Computed values

r2SCAN gives Ca₂Cu₃Ga₄Ni (P-4m2) a real part of the relative permittivity at 633 nm of -13 and an imaginary part of the dielectric function at 633 nm of 15.

r2SCAN gives B₄CeRe (Pbam) a real part of the relative permittivity at 633 nm of 8.8 and an imaginary part of the dielectric function at 633 nm of 16.

r2SCAN predicts that AuPd₆Ti₂ (C2/m) has a real part of the relative permittivity at 633 nm of 8.3 and an imaginary part of the dielectric function at 633 nm of 34.

r2SCAN gives Ga₂MnTa₆ (P-62m) a real part of the relative permittivity at 633 nm of 5.9 and an imaginary part of the dielectric function at 633 nm of 27.

r2SCAN gives MgSn₄ (P2₁/c) a real part of the relative permittivity at 633 nm of -7.3 and an imaginary part of the dielectric function at 633 nm of 27.

r2SCAN predicts that AlRh₄Sc₅ (P4/mmm) has a real part of the relative permittivity at 633 nm of -3.3 and an imaginary part of the dielectric function at 633 nm of 13.

r2SCAN predicts that BaNiIrSi2 (I-4m2) has a real part of the relative permittivity at 633 nm of -3.9 and an imaginary part of the dielectric function at 633 nm of 12.

r2SCAN+rVV10 gives Sr3Ir2Sb3 (Cmcm) a real part of the relative permittivity at 633 nm of 2.0 and an imaginary part of the dielectric function at 633 nm of 10.

r2SCAN predicts that In₂Pt₃Si (Cmcm) has a real part of the relative permittivity at 633 nm of -3.7 and an imaginary part of the dielectric function at 633 nm of 15.

r2SCAN predicts that Au₇Pd₃ (C2/m) has a real part of the relative permittivity at 633 nm of -7.0 and an imaginary part of the dielectric function at 633 nm of 15.

r2SCAN+rVV10 predicts that Ca3LaTe4 (I4/mmm) has a real part of the relative permittivity at 633 nm of 4.5 and an imaginary part of the dielectric function at 633 nm of 0.62.

r2SCAN gives MoPt₂Zn (P4/mmm) a real part of the relative permittivity at 633 nm of -2.5 and an imaginary part of the dielectric function at 633 nm of 23.

r2SCAN+rVV10 gives Ba₂Rh₂SiSn (P4mm) a real part of the relative permittivity at 633 nm of -0.13 and an imaginary part of the dielectric function at 633 nm of 11.

r2SCAN predicts that MnNi₃ (Pmmm) has a real part of the relative permittivity at 633 nm of -4.1 and an imaginary part of the dielectric function at 633 nm of 24.

r2SCAN predicts that CaH₉KRe (Pnma) has a real part of the relative permittivity at 633 nm of 1.1 and an imaginary part of the dielectric function at 633 nm of 5.7.

r2SCAN predicts that C₂La₆NS₃ (C2/m) has a real part of the relative permittivity at 633 nm of 4.7 and an imaginary part of the dielectric function at 633 nm of 4.2.

r2SCAN gives LaRh₃Sb (Cmcm) a real part of the relative permittivity at 633 nm of 1.1 and an imaginary part of the dielectric function at 633 nm of 21.

r2SCAN predicts that Tb2BiO2 (I4/mmm) has a real part of the relative permittivity at 633 nm of 0.46 and an imaginary part of the dielectric function at 633 nm of 0.45.

r2SCAN predicts that IrLaPSi (P4/nmm) has a real part of the relative permittivity at 633 nm of 12 and an imaginary part of the dielectric function at 633 nm of 8.8.

r2SCAN predicts that In₃Pd₄Sc (I4/mmm) has a real part of the relative permittivity at 633 nm of -3.0 and an imaginary part of the dielectric function at 633 nm of 15.

r2SCAN predicts that Sc3Ni4Ga2 (C2/m) has a real part of the relative permittivity at 633 nm of 0.12 and an imaginary part of the dielectric function at 633 nm of 18.

r2SCAN+rVV10 predicts that NbS₄W (Pm) has a real part of the relative permittivity at 633 nm of 11 and an imaginary part of the dielectric function at 633 nm of 0.58.

r2SCAN gives Ag₃LiSr₄ (Pmm2) a real part of the relative permittivity at 633 nm of -9.2 and an imaginary part of the dielectric function at 633 nm of 6.2.

r2SCAN gives Mo₄V₂W₃ (P-3m1) a real part of the relative permittivity at 633 nm of -0.68 and an imaginary part of the dielectric function at 633 nm of 26.